{"formula": "ZnZrO3", "sg": "R-3, No. 148", "xc": "r²SCAN", "ρ [g/cc]": 5.83, "energy relative to competing phases [meV atom⁻¹]": 126, "E_coh per atom [eV/atom]": 5.91}
{"formula": "W12Po2Se11S11", "sg": "Cm, No. 8", "xc": "r2SCAN+D4", "ρ [g/cc]": 8.74, "energy relative to competing phases [meV atom⁻¹]": 43}
{"formula": "Fe5ZnB2", "sg": "I4/mcm, No. 140", "xc": "r²SCAN", "ρ [g/cc]": 7.49, "energy relative to competing phases [meV atom⁻¹]": 103, "E_coh per atom [eV/atom]": 4.73, "DOS(EF) [per eV per atom]": 0.42}
{"formula": "Al3CrVSiO12", "sg": "P-1, No. 2", "xc": "r²SCAN", "ρ [g/cc]": 3.27, "energy relative to competing phases [meV atom⁻¹]": 50, "E_coh per atom [eV/atom]": 5.92}
{"formula": "TiTa3Ni2", "sg": "Fmm2, No. 42", "xc": "r²SCAN", "ρ [g/cc]": 12.88, "E_coh per atom [eV/atom]": 6.56, "DOS(EF) [per eV per atom]": 1.023}
{"formula": "Ba2CuTeO6", "sg": "I4/mmm, No. 139", "xc": "r2SCAN+U", "ρ [g/cc]": 6.85, "energy relative to competing phases [meV atom⁻¹]": 7}
{"formula": "RbKAl2Ta2O6F6", "sg": "Cm, No. 8", "xc": "r²SCAN", "ρ [g/cc]": 4.81, "energy relative to competing phases [meV atom⁻¹]": 31, "E_coh per atom [eV/atom]": 5.94}
{"formula": "Pd7B4", "sg": "C2/c", "xc": "r²SCAN", "ρ [g/cc]": 9.69, "energy relative to competing phases [meV atom⁻¹]": 76, "E_coh per atom [eV/atom]": 5.03, "DOS(EF) [per eV per atom]": 0.24}
{"formula": "CaLaPt4", "sg": "F-43m", "xc": "r²SCAN", "ρ [g/cc]": 13.73, "energy relative to competing phases [meV atom⁻¹]": -13, "E_coh per atom [eV/atom]": 5.90, "DOS(EF) [per eV per atom]": 0.78}
{"formula": "NaGdCd10O8S4", "sg": "P1, No. 1", "xc": "r²SCAN", "ρ [g/cc]": 5.67, "energy relative to competing phases [meV atom⁻¹]": 135, "E_coh per atom [eV/atom]": 3.35}
{"formula": "LaSb3Se6", "sg": "P21/m, No. 11", "xc": "r2SCAN+rVV10", "ρ [g/cc]": 5.64, "energy relative to competing phases [meV atom⁻¹]": 10, "E_coh per atom [eV/atom]": 3.68}
{"formula": "Rb2LiVO4", "sg": "F-43m", "xc": "r2SCAN+U", "ρ [g/cc]": 3.52, "energy relative to competing phases [meV atom⁻¹]": 89}